Simulation summary

## bare β-Si3N4(0001), reaction Ti(NMe2)3* → Ti(NMe2)2* + NMe2* (further dissociation; following Ti(NMe2)4 → Ti(NMe2)3* + NMe2*; the grafted Ti is bonded to three N of the surface), 1.50 nm² cell
r2SCAN+rVV10 results
remark: the saddle may be that of another motion; charges from the smooth valence density
Bader charge on the reacting Si atom in the transition state: 3.06 e
Bader charge on the reacting Ti atom in the transition state: 2.03 e

## amorphous SiO2 with 1.4 free OH per nm², ligand transfer O* + PF5 → O-PF4* + F*, which hands F to a top Si atom (originally bonded to 4 O), 1.45 nm² cell
r2SCAN+rVV10 results
remark: one patch of a glass that a learned potential made; the site is in a strained three-membered ring; the surface is metastable, as it has a lower form
Bader charge of the reacting Si atom at the transition state: 3.33 e
Bader charge of the reacting O atom at the transition state: -1.62 e
Bader charge of the reacting P atom at the transition state: 3.99 e
Bader charge of the reacting F atom at the transition state: -0.84 e